Computed values

Crystal & Symmetry & Theory & Volume [Å³/atom] \\
\hline
Ba2PdCuP2 & Amm2 & PET-OMat-S (machine-learned potential) & 24.3 \\
Mg2AuIn & Cmmm & r2SCAN+rVV10 & 19.5 \\